First-principles data

Formula & Space group & System & Theory & Remark & Result \\
\hline
RhNbO$_4$ & I4$_1$md & - & r2SCAN & - & modulus of rigidity 89 GPa; Young's modulus 238 GPa \\
HfTa$_4$Mo$_5$ & R-3m & - & r2SCAN & 62% if the elements aren't told apart & Wulff area ratio A$_{hkl}$/A$_{total}$ for the dominant form 34 % \\
Bi2Si3O9 & P63/m & (0001) surface & r2SCAN & - & surface energy per unit area 0.47 J m-2 \\
stannite CZGeS & I-42m & - & NEVPT2 & - & Co²⁺ ⁴T_1(F) absorption band energy 0.921 eV; Co²⁺ ⁴A_2 → ⁴T_1(P) transition energy 2.41 eV \\